Calculated properties

RPBE predicts that supported Mo_5 cluster on bare β-phase Mo2N(001) (best structure from the search, no reaction with the substrate) (remark: the same calculation in r2SCAN+rVV10 missed its lab check; rests on an intact structure that is metastable against reacting with the surface) has a fragmentation energy into adsorbed clusters of 3 and 2 atoms of 1.92 eV.